Calculated properties

| Compound | Space group | Case | Method | Remark | Result |
|---|---|---|---|---|---|
| Fe2MnNi intermetallic | R-3m | - | vdW-DF-cx | doubtful | density of states within about 0.2 eV of the Fermi level 1.313 states/eV per atom; mean Fermi velocity 2.890 10⁵ m/s; spin polarisation near the Fermi level -10.48 %; largest spin moment on one atom 1.188 μB |
| copper thallium oxide (CuTlO2) | P63/mmc | pressurized to 12 GPa | PW91 | doubtful | density of states within about 0.2 eV of the Fermi level 0.213 states/eV per atom |
| GaY2BSb4 | Pm | - | PBEsol | - | density of states within about 0.2 eV of the Fermi level 0.314 states/eV per atom |
| lead cobalt cadmium oxide (Pb2CoCdO4) | P4/mmm | - | r2SCAN | - | density of states within about 0.2 eV of the Fermi level 0.537 states/eV per atom; spin polarisation near the Fermi level -75.70 %; largest spin moment on one atom 1.942 μB |